DFT results

We ran r²SCAN+rVV10 on Si₂Se (Cmcm) and found that its ρ is 3.27 g cm⁻³, its formation energy ΔEcp relative to the most competing phases is 53 meV/atom and its energy of cohesion is 4.31 eV atom⁻¹. We ran hybrid DFT (HSE06) on Ti₃GeO₈ (P2/m) and found that its calculated band gap is 3.2 eV. When NiCuAl (Cmcm) is calculated with DFT (r2SCAN), the volume is 12 A^3/atom. We ran r²SCAN+rVV10 with HSE06 band edges on a Sc₂O₂S (0001) (P6₃/mmc)/RbNdSe₂ (10-14) (R-3m) stack (remark: 4f levels left out) and found that its VBM of Sc₂O₂S relative to RbNdSe₂ is -0.689 eV and its CBM of Sc₂O₂S relative to RbNdSe₂ is 0.0452 eV. We ran r²SCAN+rVV10 on CaNb₂O₄ (011) (Pbcm) covered by MgGeN₂ (100) (Pna2₁) and found that its W_sep is 2.37 J/m2 and its shortest interfacial contact distance is 2.02 Å. We ran r²SCAN+rVV10 on BaTiO₃ (010) (Amm2) covered by Ga (001) (Cmce) and found that its shortest interfacial contact distance is 1.90 Å and its interfacial dipole shift is 0.763 eV. We ran DFT (r2SCAN) on Zr₂S (P6₃/mmc) and found that its ρ is 5.81 g cm⁻³, its formation energy ΔEcp relative to the most competing phases is 21 meV/atom, its energy of cohesion is 6.01 eV atom⁻¹ and its density of states at the Fermi energy is 0.36 per eV per atom. We ran r²SCAN+rVV10 on BaTiO₃ (11-20) (R3m) covered by SrCN₂ (01-12) (R-3m) and found that its W_sep is 1.35 J/m2, its shortest interfacial contact distance is 2.27 Å and its interfacial dipole shift is -1.21 eV.